Simulation summary

Within r2SCAN with HSE06 band edges, interstitial Hf in Hf3O3N2 [Cmcm] (remark: further charges may be stable) is found to have an emission FWHM at 300 K for hole capture in charge state +3 of 0.57 eV.
Substitutional cerium on the cadmium site in Mg$_{2}$CdZnS$_{4}$ [I$\bar{4}$2m, #121] was studied in r2SCAN with HSE06 band edges (remark: further charges may be stable), where its emission FWHM at 300 K for electron capture in charge state +2 equals 0.32 eV.